DFT results

compound	case	method	remark	result
dissociation step *Si(CH3)2(OH) → *Si(CH3)(OH) + *CH3 on the (110) facet of Mo	-	r2SCAN+rVV10//rev-vdW-DF2	not checked against measurements	reaction energy with each species adsorbed separately -0.41 eV
[Ru(C2H6O2)(H2O)4]³⁺ dissolved in water	octahedral, doublet, ligand bound by 2 alcohol OH, protonated at coordinated alcohol O ×2; ligand, in any protonation state: ethylene glycol	ωB97M-V/SMD//B3LYP-D4 with no outer waters	-	intrinsic atomic orbital (IAO) charge of the Ru atom 1.44 e; intrinsic atomic orbital charge on the ethylene glycol ligand 0.53 e; IAO charge per coordinated H2O (avg.) 0.26 e; net atomic charge of the most positive H from IAO population analysis 0.460 e; spin population ρs(Ru) 0.92
an isolated pair of neutral Si and W atoms	lowest electronic state found, head-on collision, by centre-of-mass energy	scalar-relativistic MP2	not checked against measurements; lacks spin-orbit coupling, which matters here; less sure, as one determinant describes the pair poorly	classical turning point at 30 eV 1.298 Å
InGaZnO4 (amorphous)	O atom (bonded to 1 In, 1 Ga and 1 Zn at 1.84 to 2.05 Å), defect-free, quenched sample 3	LAK on r2SCAN geometries	such values missed their lab check; a learned potential made the glass	¹⁷O C_Q 4.91 MHz
gas-phase electron-impact dissociative ionization e + Ru(C4H6)(CO) → Ru(C4H6)⁺ + CO + 2e	ligand: butadiene	r2SCAN-D4//ωB97X-D3(BJ)	not checked against measurements	thermochemical onset at 0 K 8.96 eV
adlayer of PtCp on Pt(111)	1.29 nm² cell	rev-vdW-DF2	not checked against measurements; lies above a mixture of thinner and denser layers in rev-vdW-DF2	integral formation energy per adsorbate at 1.6 nm⁻², Pt(s)/CH4(g)/H2(g) references 5.19 eV; integral formation energy per adsorbate at 2.3 nm⁻², Pt(s)/CH4(g)/H2(g) references 5.14 eV; integral formation energy per adsorbate at 3.9 nm⁻², Pt(s)/CH4(g)/H2(g) references 5.58 eV
gas-phase reaction In(CH2SiMe3)Cl2 → InCl2 + CH2SiMe3	-	PBE0-D3(BJ)	not checked against measurements	bond strength as the dissociation enthalpy at T = 298 K 260.9 kJ/mol; entropy of reaction at 298 K and 1 bar 190 J/(mol K)
isolated In atom on defective free-standing ML 1T-PtS2 (one V_S, upper S sublayer)	-	HSE06+rVV10 on r2SCAN+rVV10 geometries	not checked against measurements	through-layer migration barrier for an atom landing on the upper face, relative to its landing site 2.27 eV; Ea for penetration of the sheet from below, from the landing site 1.90 eV
the aqueous cleavage of the In-O bond of In(OH)2(H2O)-OZn(OH)(H2O)2 (a cluster model of an oxide of In, Ga, Zn or Sn, such as IGZO or ITO) by acid hydrolysis with H3O⁺	3 further explicit waters, etchant at 1 mol/L, hydrolysis	LC-ωPBE-D3(BJ)/SMD//B3LYP-D4	this method missed its lab check; includes the metal's uptake of water; the metal may hold too few waters; forms with a further bridge, which can be much lower, were left out	G(reactant complex) − G(separated reactants) at 25 °C -43.4 kJ/mol; relative Gibbs free energy of the In–O cleavage TS at 25 °C (separated reactants = 0) 5.7 kJ/mol; G(product complex) − G(separated reactants) at 25 °C -20.3 kJ/mol
gas-phase protolysis MoH2Cp2 + CH3OH → MoH2(CH3O)Cp + CpH	-	transition-state theory with Eckart tunneling on ωB97M-V//ωB97X-D3(BJ)	this method missed its lab check on rates	log10(k∞/cm³ molecule⁻¹ s⁻¹) at 100 °C -38.7; log10(k∞/cm³ molecule⁻¹ s⁻¹) at 200 °C -33.7; log10(k∞/cm³ molecule⁻¹ s⁻¹) at 300 °C -30.3; log10(k∞/cm³ molecule⁻¹ s⁻¹) at 400 °C -27.9
an isolated pair of neutral Co and Te atoms	lowest electronic state found, spin-unrestricted	scalar-relativistic r2SCAN	spin-contaminated, so the true ground state's may differ	net number of unpaired electrons at 0.35 Å 1
α-quartz silicon dioxide	point defect Cu_i, charge 0, spin 1/2, about C2 symmetry, nucleus: Cu with 2 O at 2.15 to 2.16 Å and 1 Si at 2.33 Å, part of the defect and with the most spin	hybrid DFT (HSE06)	transition-metal guests' couplings missed their lab check; this charge is never the stable one; much of the isotropic part may be the PAW potential's error; the orbital term is left out, and may be large	smallest-magnitude principal value of the ⁶³Cu hyperfine tensor 3816 MHz; ⁶³Cu principal hyperfine coupling constant (intermediate in magnitude) 3819 MHz; largest-magnitude principal value of the ⁶³Cu hyperfine tensor 3897 MHz; core spin-polarization contribution to A_iso(⁶³Cu) 26.3 MHz
amorphous silicon oxycarbide with 9% C and no H (modelled as Si42C10O64)	one CO2 molecule, at one cell's bottleneck, in a ring of 9 Si and 9 O atoms, centred 2.43 Å from the nearest atom of the undisturbed glass, closest contact C to O 2.52 Å	PBE0-D3(BJ) on r2SCAN+rVV10 geometries	not checked against measurements; the glass is a bond-switching model; for the intact gas, which may also react with the glass	permeation energy barrier ΔE_perm (top of the easiest pathway through the glass, with the free gas as zero) 0.21 eV; diffusion activation energy ED (maximum along the most favourable pathway through the glass, measured from the most stable site) 0.66 eV
dissociative electron attachment to gas-phase CuHCl yielding Cl⁻ and CuH	-	ωB97M-V//ωB97X-D3(BJ)	not checked against measurements	thermochemical onset at 0 K -1.08 eV
NiCl2(10-14) surface	reaction Ni* + 2 Cl* + 2 C2H6(g) → Ni vacancy + Ni(C2H5)2(g) + 2 HCl(g) at a top Ni atom (originally bonded to 5 Cl), 1.44 nm² cell	HSE06-D3(BJ)//r2SCAN+rVV10	r2SCAN+rVV10 missed its lab check on which materials etch	ΔE_overall per atom removed 6.68 eV
the gas-phase reaction Mo(MeCp)(CO)2(NO) + C6H5OH → Mo(OC6H5)(CO)2(NO) + MeCpH	second reactant: a molecular model of a phenolic hydroxyl; surface modeled: an oxidised carbon mask, or a resist; MeCpH: 1-methylcyclopentadiene	ωB97M-V//ωB97X-D3(BJ)	not checked against measurements; the new group bends back onto the metal, which a surface may not allow	heat of reaction ΔH at 298 K 145.0 kJ/mol; ΔGr at 1 bar and 100 °C 141.6 kJ/mol; ΔGr at 1 bar and 200 °C 141.2 kJ/mol; ΔGr at 1 bar and 300 °C 140.8 kJ/mol; ΔGr at 1 bar and 400 °C 140.6 kJ/mol
NH2 adsorbed on Ir(111) precovered with 5.8 NH per nm²	1.03 nm² cell	optB88-vdW//rev-vdW-DF2	the same calculation in rev-vdW-DF2 missed its lab check on clean surfaces	formation energy relative to NH3(g) and H2(g) 0.21 eV; change in adsorption energy relative to the clean surface (positive = weaker binding) 0.68 eV
the reaction SiCl4* → SiCl3* + Cl* on Si-terminated TiSi(210) (axes b < c < a)	-	optB88-vdW//rev-vdW-DF2	not checked against measurements	reaction energy with each species adsorbed separately -1.73 eV
amorphous In-Ga oxide (In:Ga = 3:1)	O atom (neighbours Ga at 1.92 Å (which has 4 O), Ga at 1.92 Å (3 O), In at 2.39 Å (7 O), In at 2.44 Å (6 O); 3.07 Å from the defect) at an O vacancy (charge +1; the missing O was bonded to 2 In and 1 Ga; nearest metals Ga at 1.8 Å, In at 2.5 Å, In at 2.6 Å, Ga at 2.9 Å and In at 3.6 Å)	HSE06 on r2SCAN geometries	a learned potential made the glass; it may ionize in a larger cell; this form is never the stable one in HSE06	s contribution to the local spin moment in the PAW sphere 0.005 electrons; p-electron spin moment of the atom within its PAW sphere 0.049 electrons
t-phase HfO2 (space group P42/nmc) with 6.25 cation% In and 6.25 cation% Ta	stress-free, one quasi-random Hf28In2Ta2O64 cell	HSE06 on r2SCAN+rVV10 geometries	not checked against measurements	computed band gap (counting any defect levels) 5.4 eV
sinoite (disilicon dinitride oxide)	point defect Cu_Si, charge -1, spin 1, about C1 symmetry, nucleus: O with 1 Si at 1.59 Å and 1 Cu at 1.82 Å, 1.82 Å from the atom with the most spin	r2SCAN on HSE06 geometries	-	¹⁷O quadrupole coupling constant -3.20 MHz; net spin within the atom's Voronoi cell 0.135 electrons
an isolated pair of neutral As and Pb atoms	lowest electronic state found, head-on collision, by centre-of-mass energy	scalar-relativistic Hartree-Fock	not checked against measurements	classical turning point at 300 eV 0.947 Å; classical turning point at 1000 eV 0.701 Å; classical turning point at 3000 eV 0.512 Å
bare Ru(0001) slab	reaction [C6H17N2Si]* + Ru(PhEt)(Et-chd) → [C6H17N2Si]Ru(PhEt)* + Et-chd (Ru(PhEt)(Et-chd) = (1-ethyl-1,4-cyclohexadiene)(ethylbenzene)ruthenium) at a full inhibitor layer of bis(dimethylamino)dimethylsilane (bound by SiMe2(NMe2)2 → SiC6H17N2* + ½ H2; 1.9 per nm²), 1.57 nm² cell	optB88-vdW//r2SCAN+rVV10	not checked against measurements; the separated products may be too high	reaction energy from the separated reactants to the separated products 1.77 eV
H loss from cyclo[CH(CH3)CH2CH2CH2CH2]* to the surface, giving cyclo[C(CH3)CH2CH2CH2CH2]* + H*, on Rh(211)	-	rev-vdW-DF2	not checked against measurements	reaction energy with each species adsorbed separately -0.28 eV